First-principles data

AlBNP (P6̄m2, #187) by rev-vdW-DF2 => density of states within about 0.2 eV of the Fermi energy 0.250 states/eV per atom
WReO₆ (P4/mmm, #123), [001]–[100] shear strain: +3.6% by DFT-PBE => density of states within about 0.2 eV of the Fermi energy 0.172 states/eV per atom, strain energy per atom 3.717 meV per atom, shear stress τ 2.388 GPa
AuCu3Sn4 (C2/m), -2.25% biaxial strain in the (001) plane, other dimensions held by DFT-PBEsol => density of states within about 0.2 eV of the Fermi energy 0.300 states/eV per atom, strain energy per atom 14.50 meV per atom
FeCoSi₄ (R3̄m, #166), at 10 GPa by DFT-PBEsol => density of states within about 0.2 eV of the Fermi energy 0.553 states/eV per atom
YTaAg₃Ga₃ (P4̄m2, #115), +1.5% (110) biaxial strain by DFT-PBEsol (remark: doubtful) => density of states within about 0.2 eV of the Fermi energy 0.558 states/eV per atom
Sn3Si2C (I-4m2) by DFT-r2SCAN => density of states within about 0.2 eV of the Fermi energy 0.053 states/eV per atom
Ti₂CN (P4/mmm, #123), +1.5% (100) biaxial strain by LAK => density of states within about 0.2 eV of the Fermi energy 0.307 states/eV per atom, average Fermi velocity 6.283 10⁵ m/s
cubic perovskite KBiO3 (Pm-3m) by DFT-PBE => density of states within about 0.2 eV of the Fermi energy 0.435 states/eV per atom
Cu₂GePAs (P4mm, #99) by rSCAN => density of states within about 0.2 eV of the Fermi energy 0.319 states/eV per atom
CsCl-type AgZn by DFT (LDA) => density of states within about 0.2 eV of the Fermi energy 0.234 states/eV per atom, average Fermi velocity 14.27 10⁵ m/s
NbTaN₂ (P3̄m1, #164), in the HfTaN₂ lattice by DFT-PBEsol => density of states within about 0.2 eV of the Fermi energy 0.362 states/eV per atom, average Fermi velocity 3.879 10⁵ m/s, polarization-averaged intraband plasma energy 4.437 eV, free-carrier plasma energy in the ab plane 4.696 eV, unscreened plasma frequency along c 3.868 eV, direction-averaged resistivity scaling figure of merit (ρ_0λ) 14.07 10⁻¹⁶ Ω m²
CoTiNi₂Ge₄ (Pm, #6), +2% (100) biaxial strain by PBE+SOC => density of states within about 0.2 eV of the Fermi energy 0.524 states/eV per atom
ZrHf₃Si₄ (Pm, #6) by WC => density of states within about 0.2 eV of the Fermi energy 0.233 states/eV per atom
Heusler MnNi₂Ge (Fm3̄m, #225), at 5 GPa by DFT-PBEsol => density of states within about 0.2 eV of the Fermi energy 0.672 states/eV per atom, average Fermi velocity 3.961 10⁵ m/s, spin polarisation near the Fermi level -26.00 %, largest atomic spin magnetic moment 3.148 Bohr magnetons
WReS2Se2 (P3m1) by DFT-PBE => density of states within about 0.2 eV of the Fermi energy 0.490 states/eV per atom
NiGa2S2Se2 (C2) by DFT-PBE => density of states within about 0.2 eV of the Fermi energy 0.361 states/eV per atom, spin polarisation near the Fermi level -74.56 %, largest atomic spin magnetic moment 1.132 Bohr magnetons
MoHfS₄ (P6̄m2, #187) by DFT-r2SCAN => density of states within about 0.2 eV of the Fermi energy 0.192 states/eV per atom
Ni (Fm-3m) by DFT-PBE => density of states within about 0.2 eV of the Fermi energy 1.675 states/eV per atom, average Fermi velocity 2.821 10⁵ m/s, spin polarisation near the Fermi level -79.02 %, Voigt–Reuss–Hill shear modulus 96.15 GPa, polycrystalline Young's modulus (Hill) 248.9 GPa, elastic constant C11 281.6 GPa; vs expt.: shear modulus 77 GPa, Young's modulus 210 GPa (approximate), C11 246.5 GPa (single crystal, 293 K, adiabatic)
TaNiSi (F-43m) by DFT (LDA) => density of states within about 0.2 eV of the Fermi energy 0.733 states/eV per atom, average Fermi velocity 3.810 10⁵ m/s
beta′-CuZn by WC => density of states within about 0.2 eV of the Fermi energy 0.244 states/eV per atom, average Fermi velocity 12.92 10⁵ m/s
TiCrC2 (R-3m), -0.8% biaxial strain in the (0001) plane by DFT-PBE => density of states within about 0.2 eV of the Fermi energy 0.462 states/eV per atom, average Fermi velocity 2.916 10⁵ m/s
TaWSe2Te2 (P3m1), +2% biaxial strain in the (0001) plane by DFT-PBEsol => density of states within about 0.2 eV of the Fermi energy 0.504 states/eV per atom
MnFeCo₂ (P2/m, #10) by DFT-PBE (remark: doubtful) => density of states within about 0.2 eV of the Fermi energy 1.006 states/eV per atom
Pt₃Al (Pm3̄m, #221) by DFT-PBEsol => density of states within about 0.2 eV of the Fermi energy 0.655 states/eV per atom, average Fermi velocity 3.876 10⁵ m/s
SnSi₂ (P3̄m1, #164) by DFT (LDA) => density of states within about 0.2 eV of the Fermi energy 0.313 states/eV per atom
YVB4 (Pmmm) by DFT-PBEsol => density of states within about 0.2 eV of the Fermi energy 0.242 states/eV per atom
Fe6PtNi (P4/mmm), -0.75% uniaxial strain along [110] by DFT-PBEsol => density of states within about 0.2 eV of the Fermi energy 1.003 states/eV per atom, spin polarisation near the Fermi level -53.73 %, largest atomic spin magnetic moment 2.674 Bohr magnetons, strain energy per atom 0.158 meV per atom, σ (uniaxial, tension positive) -0.496 GPa
Hf₂S₃Se (P3m1, #156), in the Mo₂S₃Se lattice by DFT-PBEsol => density of states within about 0.2 eV of the Fermi energy 0.413 states/eV per atom
Ag₄Cu₃Al (Pmm2, #25), +3% (100) biaxial strain by DFT-PBEsol => density of states within about 0.2 eV of the Fermi energy 0.329 states/eV per atom, strain energy per atom 13.77 meV per atom, average of the two in-plane principal stresses (tension taken as positive) 5.096 GPa
NbPbPCl, nanosheet by DFT-PBE (remark: doubtful) => density of states within about 0.2 eV of the Fermi energy 0.324 states/eV per atom
MoReS2Te2 (P3m1) by PBE+D3(BJ) => density of states within about 0.2 eV of the Fermi energy 0.429 states/eV per atom
AlCu (P-6m2) by DFT-r2SCAN => density of states within about 0.2 eV of the Fermi energy 0.217 states/eV per atom